DFT results

| Compound | Space group | lab value | Theory | Remark | Result |
|---|---|---|---|---|---|
| P4/nmm LaOCl(001) on I-42d AgGaS2(101) | - | - | r²SCAN+rVV10 | - | work of interfacial separation 0.243 J m-2; shortest distance across the interface 2.80 Å; interfacial dipole shift -0.382 eV |
| Fm-3m Al(100) on Fd-3m CoCr2O4(110) | - | - | r²SCAN+rVV10 | this method failed a lab check: work of separation | work of interfacial separation 2.22 J m-2 |
| TiN(100) deposited on KSmS$_{2}$(10$\bar{1}$4) | - | - | r²SCAN+rVV10 | - | shortest distance across the interface 2.71 Å; interfacial dipole shift 0.104 eV |
| Ag(100)/BaS(100) interface | - | - | r²SCAN+rVV10 with HSE06 band edges | this method failed a lab check: a barrier's change between two metals on one substrate | n-SBH 0.772 eV; p-SBH 2.29 eV |
| PtS(101)/ZnO$_{2}$H$_{2}$(001) stack | - | - | r²SCAN+rVV10 with HSE06 band edges | - | valence-band offset (PtS minus ZnO$_{2}$H$_{2}$) 2.05 eV; conduction-band offset (PtS minus ZnO$_{2}$H$_{2}$) -1.30 eV |
| NaMgF$_{3}$(010)/BaO$_{2}$(001) stack | - | - | r²SCAN+rVV10 with HSE06 band edges | - | valence-band offset (NaMgF$_{3}$ minus BaO$_{2}$) -3.66 eV; conduction-band offset (NaMgF$_{3}$ minus BaO$_{2}$) 2.09 eV |
| Al$_{3}$IrNi$_{2}$Y$_{3}$ | P$\bar{6}$2m, hexagonal | - | DFT (r2SCAN) | - | B$_{0}$ 104 GPa |
| Mg$_{11}$Cu$_{2}$S$_{12}$ | P$\bar{3}$m1, trigonal | - | DFT (r2SCAN) | - | V/N 17.3 A^3/atom |
| ZrN(100)/BaGeF$_{6}$(10$\bar{1}$0) interface | - | - | r²SCAN+rVV10 with HSE06 band edges | this method failed a lab check: a barrier's change between two metals on one substrate | n-SBH 1.57 eV; p-SBH 6.98 eV |
| cubic ZnS(110) deposited on K$_{2}$PtS$_{2}$(001), coincidence cell 3 | - | - | r²SCAN+rVV10 | - | work of interfacial separation 0.254 J m-2; shortest distance across the interface 3.24 Å; interfacial dipole shift 1.02 eV |
| P63/mmc Sr(10-10) on Fm-3m SrS(100) | - | - | r²SCAN+rVV10 | - | shortest distance across the interface 2.97 Å; interfacial dipole shift 0.678 eV |
| Se-doped Cu at 550 K | - | - | DFT (r2SCAN) | - | grain boundary segregation free energy -0.832 eV; segregation energy at the most favourable site -1.11 eV; solute misfit volume 7.65 Å³ |
| MgAl2S4 on HfNBr | - | - | r²SCAN+rVV10 with HSE06 band edges | this method failed a lab check: barrier for holes | valence-band offset (HfNBr minus MgAl$_{2}$S$_{4}$) -1.05 eV |
| Fm-3m Au(110) on Fd-3m ZnGa2O4(110), fit 3 | - | - | r²SCAN+rVV10 | this method failed a lab check: work of separation | work of interfacial separation 0.999 J m-2 |
| Bi$_{2}$CuSc$_{4}$ | P$\bar{4}$m2, tetragonal | - | r²SCAN+rVV10 | the magnetic order is undecided | maximum magnetic moment on an individual atom 0.40 μB; J$_{s}$ 0.08 T; magnitude of the spin polarisation of the Fermi-level density of states 13 %; energy of the lowest non-ferromagnetic order relative to the ferromagnetic state 2 meV per magnetic atom |
| Mg(10$\bar{1}$0) deposited on NaI(100) | - | - | r²SCAN+rVV10 | - | shortest distance across the interface 3.10 Å; interfacial dipole shift 0.604 eV |
| InGaAs (In content 25%)–InAlAs (In content 25%) heterointerface, (001) orientation, at the in-plane lattice constant of In$_{0.25}$Ga$_{0.75}$As | - | - | HSE06 with spin–orbit coupling | - | conduction-band offset (In$_{0.25}$Al$_{0.75}$As minus In$_{0.25}$Ga$_{0.75}$As) 0.652 eV; valence-band offset (In$_{0.25}$Ga$_{0.75}$As minus In$_{0.25}$Al$_{0.75}$As) 0.396 eV; computed bandgap of In$_{0.25}$Ga$_{0.75}$As 0.883 eV; computed bandgap of In$_{0.25}$Al$_{0.75}$As 1.93 eV |
| ZrS$_{2}$(0001) deposited on SnS$_{2}$(0001) | - | - | r²SCAN+rVV10 | - | work of interfacial separation 0.298 J m-2; shortest distance across the interface 3.64 Å; interfacial dipole shift -0.0141 eV |
| Tb on GaAs(001) | - | Tb on GaAs: Schottky barrier for electrons = 0.75 eV (film, 1e+16 carriers per cm³, MOCVD-grown GaAs, metal deposited in UHV, I-V) | r²SCAN with HSE06 band edges | this method failed a lab check: a barrier's change between two contacts on one III–V crystal; this method failed a lab check: a barrier's change between two nitrides or other such compounds on Si or Ge; 4f levels left out | n-SBH 0.0899 eV; p-SBH 1.14 eV |
| PbHg4Zn4Sn3O16 | P2 | - | hybrid DFT (HSE06) | - | computed band gap 1.50 eV |
| Cr$_{3}$Ta$_{2}$Ge | Cmcm, orthorhombic | - | DFT (r2SCAN) | - | computed band gap 0.00 eV |
| Tl2Ge2O7 | Imma | - | DFT (r2SCAN) | - | modulus of rigidity 71 GPa; tensile modulus 189 GPa |
| NaBr(100)/KMgH$_{3}$(110) stack | - | - | r²SCAN+rVV10 with HSE06 band edges | - | valence-band offset (NaBr minus KMgH$_{3}$) -1.76 eV; conduction-band offset (NaBr minus KMgH$_{3}$) -0.0410 eV |
| AlHg$_{3}$Te$_{3}$Br$_{3}$ | R3, rhombohedral | - | r²SCAN+rVV10 | - | E$_{f}$ -0.61 eV atom⁻¹ |